Computed values

## Zr₂SrCaO₆ in P4/mmm, tetragonal
GGA-PBEsol results
remark: doubtful
hole eff. mass (directional harmonic avg.): 1.246 m_e